[r2SCAN] Σ9(771)/(-5-57)[1-10] asymmetric tilt GB in fcc Cu (remark: a lower structure may exist; may depend on the cell's size): shortest Cu-Cu contact = 2.34 Å